When a neutral Te-on-As antisite in Sc8As3Te4S (space group R-3m) (32-atom cell, from the pure elements) is calculated with r2SCAN+SOC, the energy of formation is 1.02 eV.
We ran r²SCAN on the (100) facet of V5Mo7 (space group No. 12) (d_slab = 12.9 Å) and found that its calculated band gap is 0.00 eV.
We ran r²SCAN on Ba3Pt7Ga2 (space group C2/m) and found that its unit-cell parameter a is 9.950 Å, its b is 5.745 Å and its unit cell dimension c is 9.185 Å.
We ran r²SCAN on Ca4MgTe5 (space group No. 166) and found that its calculated direct band gap is 2.800 eV.
We ran r2SCAN+rVV10 on NaLi2Rh3S6 (space group R-3) (remark: doubtful: it includes the strain energy of another functional's geometry) and found that its enthalpy of mixing ΔH_mix from the P-3m1 end members LiRhS2 and NaRhS2 is 14.97 meV/atom.
We ran r2SCAN+rVV10 on the (100) facet of NbCoP (space group No. 62) (d_slab = 6.1 Å) and found that its density of states N(E) averaged over approximately EF ± 0.2 eV is 0.820 states/eV per atom.
We ran r²SCAN on the (101) facet of Cu2ZrF8 (space group No. 97) (d_slab = 14.1 Å) and found that its ionisation energy is 8.47 eV.
When Ti substituting for W in D019 WCo3 (space group P63/mmc) (1 in 6) is calculated with PBEsol, the substitution energy E_sub is -0.87 eV.
We ran r²SCAN on the (0001) facet of Ag3Zn3In (space group No. 176) (d_slab = 9.3 Å) and found that its surface energy is 0.76 J/m².
We ran r²SCAN on a Nb dopant on a Ti site (next to 1 S and 5 Se) in a sheet of Hf3Ti2S4Se6 (1 in every 4 substituted) and found that its vacuum work function is 5.38 eV.
We ran PBEsol on Re substituting for Ru in RuO2 (space group P42/mnm) (1 in 8) and found that its density of states N(E) averaged over approximately EF ± 0.4 eV is 0.680 states/eV per atom, its DOS spin polarization near EF is 0.10 %, its net spin magnetic moment per cell is 0.570 μB and its highest spin moment of any atom is 0.375 μB.
When a neutral Al vacancy in Hf2RuAl3 (space group R-3m) (24-atom cell, from the pure elements) is calculated with HSE06 (remark: doubtful: it includes the strain energy of another functional's geometry), the energy of formation is 3.05 eV.
We ran r2SCAN+SOC on Ge substituting for P in In4NP2As (space group Pmm2) (1 in 8) and found that its density of states N(E) averaged over approximately EF ± 0.4 eV is 0.167 states/eV per atom.
We ran TASK on the (001) facet of VW2Si6 (space group No. 21) (d_slab = 6.4 Å) and found that its vacuum work function is 3.91 eV.
We ran r²SCAN on La2Y3Bi4Sb (space group No. 44) and found that its formation energy is -1.25 eV/atom.
We ran LDA on K2AgAuSeS (space group Cm) (remark: doubtful) and found that its enthalpy of mixing ΔH_mix from the P-6m2 end members K2AgAuS2 and K2AgAuSe2 is 0.451 meV/atom.
When a neutral Ga vacancy defect (site 2 of 2) in Ga2AlN3 (space group No. 157) (36-atom supercell, referenced to the pure elements) is calculated with r2SCAN+D3(BJ)-ATM (remark: doubtful: it includes the strain energy of another functional's geometry), the energy of formation is 7.59 eV.
When a Pb dopant on an Al site (site 2 of 5) in La2AuAl7 (space group No. 99) (1 in every 28 substituted) is calculated with OFR2 (remark: doubtful: it includes the strain energy of another functional's geometry), the substitution energy E_sub is 0.95 eV.
When MgLaNO (space group No. 26) is calculated with PBEsol, the V/N is 16.1 A^3/atom.
We ran HSE06 on a (110) thin film of Y5Te (approximately 13 Å thick, with Sc on the outermost Y sites) and found that its density of states N(E) averaged over approximately EF ± 0.2 eV is 0.994 states/eV per atom.
We ran PBEsol on the (100) facet of In3Se2 (space group No. 43) (d_slab = 12.1 Å) and found that its density of states N(E) averaged over approximately EF ± 0.2 eV is 0.150 states/eV per atom.
When the (010) facet of Ir2Sn3 (space group No. 15) (d_slab = 12.0 Å) is calculated with r2SCAN+rVV10, the vacuum work function is 4.33 eV.
We ran rVV10 on Cu2Bi2O2SSe (space group No. 99) and found that its formation energy is -0.75 eV/atom.
When the (101) facet of Sc5Ru4In (space group No. 123) (d_slab = 9.4 Å) is calculated with MACE-MPA-0 (machine-learned potential), the surface energy is 1.87 J/m².
We ran HSE06 on the (010) surface of Cu2SiTe3 (space group Fdd2) (18.7 Å film) and found that its calculated band gap is 0.37 eV.
When a Cu dopant on a Mg site in SrMg2N2 (space group No. 99) (x_Cu = 25%) is calculated with PBEsol+D3(BJ), the net spin magnetic moment per cell is 1 μB and the highest spin moment of any atom is 0.304 μB.
We ran r2SCAN+rVV10 on a Ti dopant on a Sc site in Sc6TeO12 (space group No. 148) (1 in every 12 substituted) (remark: doubtful: the cell isn't fully relaxed) and found that its net spin magnetic moment per cell is 1 μB and its highest spin moment of any atom is 0.154 μB.
When Ni4SnSiO8 (space group F-43m) is calculated with r²SCAN, the vt (polycrystal) is 3.381 km/s and the Debye temperature from elastic wave velocities is 521.3 K.
We ran r²SCAN on RhPt2Zn (space group No. 139) and found that its V/N is 14.5 A^3/atom.
When a Ni dopant on a Co site in Pt2Co2SiGe (space group No. 99) (x_Ni = 25%) is calculated with r²SCAN, the unit-cell parameter a is 3.596 Å, the unit cell dimension c is 6.051 Å, the mean distance between the dopant and its 12 nearest neighbours is 2.567 Å and the relative change in mean atomic volume is -0.972 %.
When Nb2Rh2In (space group No. 139) is calculated with r²SCAN (remark: doubtful: the average over energy may be far from the value at the Fermi level itself, and can even change the other way), the density of states N(E) averaged over approximately EF ± 0.4 eV is 0.782 states/eV per atom.
When the (11-20) surface of Cd5SSe3Te (space group R3m) (4.3 Å film) is calculated with r²SCAN, the EA is 3.60 eV.